{"compound": "O_i near Al₂O₃/Ga-terminated GaAs(001)", "system": "0.5 Å into the GaAs from interface 2, the lower cation-terminated (001) face of GaAs against Al2O3, bonded to 1 As + 1 Ga at charge 0, bonded to 1 Al + 2 Ga at charge -2", "method": "DFT-r2SCAN", "remark": "one site in one model; shallow levels aren't counted; its depth differs with its charge", "equilibrium trap charge state with the Fermi level at Ev of GaAs [e]": 0.00, "stable charge state at the CBM of GaAs [e]": -2}